Simulation summary

formula & symmetry & case & method & remark & result \\
\hline
tetragonal tungsten disilicide & I4/mmm & C11b-type structure, fully relaxed shear deformation in the (110)[1-11] system & PBEsol & not checked against measurements & engineering shear strain at peak shear stress 24.5 % \\
OH- and H-passivated Si(100)-2×1 (one of each per dimer, OH lining one side of the row and H the other) & - & surface Si atom (bonded to H and 2 Si, and to O of the adsorbate; 1.4 Å below the adsorbate-free surface's top heavy atom) beside reacted N2O (split into N2 (with no bond to the surface) and O (on Si)), adsorbate coverage of 0.85 per nm² & PBEsol ΔSCF on r2SCAN+rVV10 geometries & other products may be lower & binding energy E_b of the silicon 2p3/2 level with respect to the vacuum level of the surface without adsorbates (calibrated to one measured line) 104.79 eV; Si 2p3/2 BE shift from the substrate signal 1.08 eV \\